| Crystal | Space group | System | Method | Result |
|---|---|---|---|---|
| ThSrP2S8 | P42/mbc | at 300 K | r2SCAN+rVV10 | cubic anharmonic force as a percentage of the harmonic force at classical thermal displacements 16; percentage contribution of four-phonon processes to the scattering of heat-carrying phonons 7; coherence contribution to lattice thermal conductivity in percent 7 |
| AlYbO3 perovskite | - | at 600 K | DFT (r2SCAN) | cubic anharmonic force as a percentage of the harmonic force at classical thermal displacements 17; percentage contribution of four-phonon processes to the scattering of heat-carrying phonons 8; coherence contribution to lattice thermal conductivity in percent 16 |
| Ti2C | Fd-3m | at 600 K | DFT (r2SCAN) | cubic anharmonic force as a percentage of the harmonic force at classical thermal displacements 17; percentage contribution of four-phonon processes to the scattering of heat-carrying phonons 5; coherence contribution to lattice thermal conductivity in percent 2 |
| RuYbCa2O6 | P21/c | at 300 K | DFT (r2SCAN) | cubic anharmonic force as a percentage of the harmonic force at classical thermal displacements 16; percentage contribution of four-phonon processes to the scattering of heat-carrying phonons 9; coherence contribution to lattice thermal conductivity in percent 11 |
| AuGeAs | C2 | at 600 K | DFT (r2SCAN) | cubic anharmonic force as a percentage of the harmonic force at classical thermal displacements 21; percentage contribution of four-phonon processes to the scattering of heat-carrying phonons 14; coherence contribution to lattice thermal conductivity in percent 1 |
| Ba2OI2 | Ibam | at 300 K | r2SCAN+rVV10 | cubic anharmonic force as a percentage of the harmonic force at classical thermal displacements 21; percentage contribution of four-phonon processes to the scattering of heat-carrying phonons 12; coherence contribution to lattice thermal conductivity in percent 12 |
| MnNiTeS | R3m | at 300 K | r2SCAN+rVV10 | cubic anharmonic force as a percentage of the harmonic force at classical thermal displacements 24; percentage contribution of four-phonon processes to the scattering of heat-carrying phonons 14; coherence contribution to lattice thermal conductivity in percent 2 |
| AlGa3N4 | Pm | at 300 K | DFT (r2SCAN) | cubic anharmonic force as a percentage of the harmonic force at classical thermal displacements 14; percentage contribution of four-phonon processes to the scattering of heat-carrying phonons 3; coherence contribution to lattice thermal conductivity in percent 0.00 |
| SrGa2P2 | P63/mmc | at 600 K | DFT (r2SCAN) | cubic anharmonic force as a percentage of the harmonic force at classical thermal displacements 25; percentage contribution of four-phonon processes to the scattering of heat-carrying phonons 13; coherence contribution to lattice thermal conductivity in percent 4 |
| MnP-type PtGe | - | at 300 K | DFT (r2SCAN) | cubic anharmonic force as a percentage of the harmonic force at classical thermal displacements 20; percentage contribution of four-phonon processes to the scattering of heat-carrying phonons 12; coherence contribution to lattice thermal conductivity in percent 4 |
| gahnite (Al2ZnO4) | - | at 300 K | DFT (r2SCAN) | cubic anharmonic force as a percentage of the harmonic force at classical thermal displacements 12; percentage contribution of four-phonon processes to the scattering of heat-carrying phonons 3; coherence contribution to lattice thermal conductivity in percent 3 |
| Ni9CuO10 | P-1 | at 600 K | r2SCAN+U | cubic anharmonic force as a percentage of the harmonic force at classical thermal displacements 25; percentage contribution of four-phonon processes to the scattering of heat-carrying phonons 15 |